{"formula": "amorphous HfO2 with 6.7 OH per nm²", "case": "reaction HfCl4 → HfCl3* + Cl* at a full inhibitor layer of dichlorodimethylsilane (bound by SiMe2Cl2 + H* → SiC2H6Cl* + HCl; 3.3 per nm²), less one molecule per cell,, 1.19 nm² cell", "xc": "r²SCAN+rVV10", "remark": "not checked against measurements; an unconfirmed saddle; one patch of a glass that a learned potential made", "transition-state level, with the zero of energy at the separated reactants [eV]": -0.17, "activation energy E_a referenced to the adsorbed state [eV]": 1.05, "inhibitor-induced shift in transition-state energy (inhibited minus uninhibited surface, each at its best site) [eV]": 2.10}